BLYP run on Sc2Ti2BiSb (I4mm, No. 107) finished: density of states within about 0.2 eV of the Fermi level = 1.252 states/eV per atom
r2SCAN run on CaNi4In2Sn (R-3m, No. 166) finished: density of states within about 0.2 eV of the Fermi level = 0.494 states/eV per atom